Simulation summary

## amorphous Ga-Zn oxide (Ga:Zn = 1:1), Zn atom (bonded to 5 O; 2.98 Å from the defect) at an O vacancy holding two H (charge 0; as two H on metals; the missing O was bonded to 2 Ga and 2 Zn; nearest metals Ga at 1.9 Å, Zn at 2.3 Å, Zn at 2.7 Å, Zn at 3.0 Å and Ga at 3.0 Å)
r2SCAN results
remark: not checked against measurements; a learned potential made the glass; with the core hole its sign may differ
initial-state Zn 1s binding-energy shift (relative to its element's mean in the defect-free film): 0.15 eV
initial-state Zn 1s binding-energy shift (relative to the same atom without the defect): 0.20 eV

## am-InGaZnO4, Zn atom (bonded to 4 O; 3.93 Å from the defect) at an O vacancy holding two H (charge 0; as two H on metals; the missing O was bonded to 1 In and 2 Ga; nearest metals Ga at 2.0 Å, Ga at 2.0 Å, In at 2.4 Å, Zn at 2.9 Å and Zn at 3.0 Å)
r2SCAN results
remark: not checked against measurements; a learned potential made the glass; with the core hole its sign may differ
initial-state Zn 1s binding-energy shift (relative to its element's mean in the defect-free film): 0.47 eV
initial-state Zn 1s binding-energy shift (relative to the same atom without the defect): -0.02 eV

## non-crystalline In–Ga–Zn oxide with [In]:[Ga]:[Zn] = 1:1:4, Zn atom (bonded to 4 O; 3.02 Å from the defect) at interstitial H (charge -1; as H on metal; nearest metals Ga at 1.5 Å, Ga at 2.3 Å, Zn at 2.5 Å, Zn at 3.0 Å and Ga at 3.1 Å)
r2SCAN results
remark: not checked against measurements; a learned potential made the glass; usually not the lowest form at this charge; without the cell's charged background, about 0.2 eV higher per unit of positive charge; with the core hole its sign may differ
initial-state Zn 1s binding-energy shift (relative to its element's mean in the defect-free film): -0.25 eV
initial-state Zn 1s binding-energy shift (relative to the same atom without the defect): -0.42 eV

## amorphous In-Ga-Zn oxide (In:Ga:Zn = 1:3:6), Zn atom (bonded to 3 O; to 4 O without the defect; 1.55 Å from the defect) at an O vacancy (charge 0; the missing O was bonded to 1 Ga and 3 Zn; nearest metals Zn at 1.5 Å, Zn at 1.6 Å, Zn at 1.9 Å, Ga at 2.6 Å and Zn at 3.1 Å)
r2SCAN results
remark: not checked against measurements; a learned potential made the glass; includes a lasting rearrangement of the glass; with the core hole its sign may differ
initial-state Zn 1s binding-energy shift (relative to its element's mean in the defect-free film): 0.81 eV
initial-state Zn 1s binding-energy shift (relative to the same atom without the defect): 0.65 eV

## non-crystalline In–Ga–Zn oxide with [In]:[Ga]:[Zn] = 2:1:1, Zn atom (bonded to 3 O; to 4 O without the defect; 1.85 Å from the defect) at an O vacancy (charge 0; the missing O was bonded to 2 In and 2 Zn; nearest metals Zn at 1.6 Å, Zn at 1.9 Å, In at 2.1 Å, In at 2.5 Å and Ga at 3.4 Å)
r2SCAN results
remark: not checked against measurements; a learned potential made the glass; with the core hole its sign may differ
initial-state Zn 1s binding-energy shift (relative to its element's mean in the defect-free film): 0.59 eV
initial-state Zn 1s binding-energy shift (relative to the same atom without the defect): 0.69 eV

## amorphous In-Ga-Zn oxide (In:Ga:Zn = 1:3:2), Zn atom (bonded to 4 O; 2.54 Å from the defect) at interstitial H (charge -1; as a hydroxyl; nearest metals Zn at 2.5 Å, In at 2.7 Å, Ga at 2.8 Å, In at 2.8 Å and In at 3.0 Å)
r2SCAN results
remark: not checked against measurements; a learned potential made the glass; metals trap two of the electrons, and in HSE06 such forms are almost never as stable as charge +1; includes a lasting rearrangement of the glass; without the cell's charged background, about 0.2 eV higher per unit of positive charge; with the core hole its sign may differ
initial-state Zn 1s binding-energy shift (relative to its element's mean in the defect-free film): 0.32 eV
initial-state Zn 1s binding-energy shift (relative to the same atom without the defect): 0.18 eV

## indium zinc oxide (amorphous, 1 In per 3 Zn), Zn atom (bonded to 4 O; 2.47 Å from the defect) at interstitial H (charge -1; as H on metal; nearest metals Zn at 1.7 Å, Zn at 1.7 Å, Zn at 2.5 Å, Zn at 2.7 Å and Zn at 2.8 Å)
r2SCAN results
remark: not checked against measurements; a learned potential made the glass; usually not the lowest form at this charge; without the cell's charged background, about 0.2 eV higher per unit of positive charge; with the core hole its sign may differ
initial-state Zn 1s binding-energy shift (relative to its element's mean in the defect-free film): -0.09 eV
initial-state Zn 1s binding-energy shift (relative to the same atom without the defect): -0.16 eV

## non-crystalline In–Ga–Zn oxide with [In]:[Ga]:[Zn] = 1:1:2, Zn atom (bonded to 5 O; 3.86 Å from the defect) at interstitial H (charge -1; as a hydroxyl; nearest metals Zn at 2.3 Å, Zn at 2.5 Å, Zn at 2.6 Å, In at 2.9 Å and Zn at 2.9 Å)
r2SCAN results
remark: not checked against measurements; a learned potential made the glass; it may ionize in a larger cell; metals trap two of the electrons, and in HSE06 such forms are almost never as stable as charge +1; includes a lasting rearrangement of the glass; without the cell's charged background, about 0.2 eV higher per unit of positive charge; with the core hole its sign may differ
initial-state Zn 1s binding-energy shift (relative to its element's mean in the defect-free film): -0.15 eV
initial-state Zn 1s binding-energy shift (relative to the same atom without the defect): -0.25 eV

## amorphous In-Ga-Zn oxide (In:Ga:Zn = 2:1:2), Zn atom (bonded to 4 O; to 5 O without the defect; 3.78 Å from the defect) at interstitial H (charge -1; as a hydroxyl; nearest metals Zn at 2.5 Å, In at 2.7 Å, Ga at 2.7 Å, Ga at 2.9 Å and Ga at 3.0 Å)
r2SCAN results
remark: not checked against measurements; a learned potential made the glass; it may ionize in a larger cell; metals trap two of the electrons, and in HSE06 such forms are almost never as stable as charge +1; includes a lasting rearrangement of the glass; without the cell's charged background, about 0.2 eV higher per unit of positive charge; with the core hole its sign may differ
initial-state Zn 1s binding-energy shift (relative to its element's mean in the defect-free film): -0.21 eV
initial-state Zn 1s binding-energy shift (relative to the same atom without the defect): -0.08 eV

## amorphous In-Ga-Zn oxide (In:Ga:Zn = 1:2:1), Zn atom (bonded to 4 O; 3.11 Å from the defect) at an O vacancy holding one H (charge -1; as H on metal; the missing O was bonded to 3 In and 1 Ga; nearest metals Ga at 2.3 Å, In at 2.3 Å, In at 2.4 Å, In at 2.5 Å and Zn at 3.1 Å)
r2SCAN results
remark: not checked against measurements; a learned potential made the glass; it may ionize in a larger cell; metals trap two of the electrons, and in HSE06 such forms are almost never as stable as charge +1; includes a lasting rearrangement of the glass; without the cell's charged background, about 0.2 eV higher per unit of positive charge; with the core hole its sign may differ
initial-state Zn 1s binding-energy shift (relative to its element's mean in the defect-free film): 0.10 eV
initial-state Zn 1s binding-energy shift (relative to the same atom without the defect): -0.32 eV

## non-crystalline In–Ga–Zn oxide with [In]:[Ga]:[Zn] = 2:1:3, Zn atom (bonded to 4 O; to 5 O without the defect; 2.34 Å from the defect) at interstitial H (charge +1; as a hydroxyl; nearest metals Zn at 2.3 Å, Zn at 2.3 Å, Zn at 2.7 Å, Zn at 2.7 Å and Ga at 2.8 Å)
r2SCAN results
remark: not checked against measurements; a learned potential made the glass; without the cell's charged background, about 0.2 eV higher per unit of positive charge; with the core hole its sign may differ
initial-state Zn 1s binding-energy shift (relative to its element's mean in the defect-free film): -0.29 eV
initial-state Zn 1s binding-energy shift (relative to the same atom without the defect): 0.14 eV

## non-crystalline In–Ga–Zn oxide with [In]:[Ga]:[Zn] = 3:1:1, Zn atom (neighbours O at 1.91, 1.97, 1.99 and 2.03 Å; nearest metal Ga at 2.89 Å), defect-free, melt-quenched sample 1
r2SCAN results
remark: not checked against measurements; a learned potential made the glass
initial-state Zn 1s binding-energy shift (relative to its element's mean in the defect-free film): -0.17 eV